DFT results

PET-OMAD-S (machine-learned potential) predicts that KAu₄Ge₂ in I4/mcm has a formation energy of -0.11 eV per atom. DFT (PBE) gives rhombohedral perovskite PrAlO₃ a formation energy of -3.26 eV per atom.